Calculated properties

Rb2TeCl4 [P4/mmm]
functional: HSE06 with spin-orbit coupling
HSE06 direct–fundamental gap difference including SOC: 0.04 eV
HSE06 band gap reduction due to spin-orbit coupling: -0.09 eV